Simulation summary

hybrid DFT (HSE06) run on Ga2SSeTe (No. 9), +3% shear strain between [010] and [001] finished: theoretical band gap = 2.72 eV
DFT (r2SCAN) run on Cu3SbS4 (Amm2), Imm2 order (remark: doubtful: a label or description may not fit the structure that was computed) finished: density of states within about 0.4 eV of the Fermi level = 0.502 states/eV per atom, energy relative to the P-43m order = 56.91 meV/atom
hybrid DFT (HSE06) run on AlIr6Ti5 (No. 71) finished: volume = 14.5 Å³ per atom
DFT (r2SCAN) run on Ag2Ge3HgYb3 (No. 46) finished: volume = 21.1 Å³ per atom